Computed values

When Pb2SiGe3 (space group Cm) (at 2 GPa) is calculated with r2SCAN meta-GGA (remark: without LO-TO splitting), the highest optical phonon frequency at Γ is 383 cm^-1.